Calculated properties

| compound | symmetry | system | method | result |
|---|---|---|---|---|
| monoclinic Ca₃Au₄Si₂ | #12 | - | r2SCAN meta-GGA | DOS at the Fermi level 0.41 per eV per atom |
| rhombohedral Ti₂PTe | #160 | - | r2SCAN meta-GGA | interband contribution to ε_2 at 3 eV 14; interband contribution to ε_2 at 5 eV 7.2 |
| Y2MgRh4Si3 | P-4m2 | - | r2SCAN meta-GGA | volume-normalized absorption cross section of a small nanosphere in water (400–700 nm) 19 μm²/μm³; volume-normalized absorption cross section of a small nanosphere in water (700–1350 nm) 5.6 μm²/μm³ |
| Sr6NiIr | C2/m | - | r²SCAN+rVV10 | K_0 18 GPa |
| orthorhombic LaY₂Mg₃Pt₃ | #38 | - | r2SCAN meta-GGA | formation energy from the elements -0.99 eV per atom |
| orthorhombic Ca₃AgO₄ | #65 | - | r2SCAN meta-GGA | average volume per atom 13.5 A^3/atom |
| monoclinic Na₂NpPuS₄ | #10 | Np-237 Moessbauer spectrometry | r2SCAN meta-GGA | chemical isomer shift of neptunium with respect to NpAl₂ 21 mm/s |
| tetragonal Co₅Ge₇ | #107 | - | r2SCAN meta-GGA | resistivity–mean free path product along the worst axis 47.4 ×10⁻¹⁶ Ω m² |
| Mg5Rh6Te | Cmmm | - | r2SCAN meta-GGA | Rh 4d contribution to N(E_F) in states per eV per Rh atom 0.34; Te 5s contribution to N(E_F) in states per eV per Te atom 0.032; Te 5p contribution to N(E_F) in states per eV per Te atom 0.13 |
| monoclinic C₁₅H₁₂FN₃O | #4 | - | r²SCAN+rVV10 | hole mass along the b-axis 1.6 m0 |
| hexagonal Na₆CoSe₄ | #186 | - | r2SCAN meta-GGA | mean atoms-in-molecules (AIM) basin volume for Na 10.3 Å³; mean atoms-in-molecules (AIM) basin volume for Co 14.2 Å³; mean atoms-in-molecules (AIM) basin volume for Se 46.1 Å³ |
| rhombohedral NiFe(PO₄)₂ | #146 | - | HSE06 hybrid DFT | calculated lowest direct bandgap 1.66 eV |
| orthorhombic TiAgAl | #74 | - | r2SCAN meta-GGA | optical dielectric constant (real part, 633 nm) -4.1; Im(ε) at 633 nm 17 |
| hexagonal NdUH₂Br₄ | #187 | - | r²SCAN+rVV10 | n-type DOS effective mass 11 m0; N_C (300 K) 8.9e+20 cm^-3; separation between the lowest conduction band and the next one of the same spin 0.00 eV; hole mass 12 m0; valence-band density-of-states effective mass 8.7 m0; N_v at room temperature 6.5e+20 cm^-3 |
| orthorhombic YMg₂GaGe₂ | #26 | - | r2SCAN meta-GGA | mean atoms-in-molecules (AIM) basin volume for Y 16.6 Å³; mean atoms-in-molecules (AIM) basin volume for Mg 7.3 Å³; mean atoms-in-molecules (AIM) basin volume for Ga 21.8 Å³; mean atoms-in-molecules (AIM) basin volume for Ge 34.5 Å³ |
| tetragonal PdAg₈ | #139 | - | r2SCAN meta-GGA | Pd 4d contribution to N(E_F) in states per eV per Pd atom 0.16; Ag 4d contribution to N(E_F) in states per eV per Ag atom 0.037 |
| PtZn2Ga8 | C2/m | - | r2SCAN meta-GGA | mean atoms-in-molecules (AIM) basin volume for Pt 21.9 Å³; mean atoms-in-molecules (AIM) basin volume for Zn 14.9 Å³; mean atoms-in-molecules (AIM) basin volume for Ga 18.2 Å³ |
| C4H6ClLiN2 | Pca21 | - | HSE06 hybrid DFT | calculated VBM–CBM gap 6.15 eV |
| yavapaiite-type BaGe(PO₄)₂ | #12 | - | r2SCAN meta-GGA | shortest P–O bond length 1.51 Å; shortest Ge–O bond length 1.83 Å; shortest Ba–O bond length 2.77 Å |
| La2Ni4AgSb3 | P-4m2 | - | r2SCAN meta-GGA | λ at the reflectance dip 400 nm; reflectivity at the bottom of the spectral dip 34 % |
| tetragonal LiGeBO₄ | #82 | - | r2SCAN meta-GGA | mean atoms-in-molecules (AIM) basin volume for Li 3.1 Å³; mean atoms-in-molecules (AIM) basin volume for Ge 7.6 Å³; mean atoms-in-molecules (AIM) basin volume for B 1.1 Å³; mean atoms-in-molecules (AIM) basin volume for O 14.5 Å³ |
| AuSnPSe3 | P-1 | - | r²SCAN+rVV10 | shear modulus G 11.2 GPa; Young's modulus E 28.1 GPa; transverse contraction ratio 0.26; theoretical density 6.04 g cm⁻³; bulk modulus 17.4 GPa; elastic anisotropy (universal index) 2.5 |
| AcFeN3 | C2/m | - | r2SCAN meta-GGA | magnitude of the Fe spin magnetic moment with spin-orbit coupling 1.75 μB |
| tetragonal Ba₂MnSe₂F₂ | #115 | - | r2SCAN meta-GGA | shear modulus G 25.7 GPa; Young's modulus E 65.8 GPa; transverse contraction ratio 0.28; theoretical density 5.17 g cm⁻³; bulk modulus 49.5 GPa; elastic anisotropy (universal index) 0.73 |